Calculated properties

formula  symmetry  system  method  remark  result
Co6 Fe6 Ni1 Pt1  #38  -  SevenNet-0 (machine-learned potential)  -  V/N 11.5 A^3/atom
Cu1 Mg3 Y3 Zn2  #189  (10$\bar{1}$0) slab, 19.2 Å film  r²SCAN+SOC  -  DOS within ~0.2 eV of E$_{F}$ 0.903 states/eV per atom
Al1 Ga1 La1  #194  lead substitutional on gallium, 1 in 8  MS-PBEl  doubtful: it includes the strain energy of another functional's geometry  substitutional energy 0.27 eV
Cu1 In2 La1  #63  (001) slab, 10.9 Å film  HISS  -  work function 4.18 eV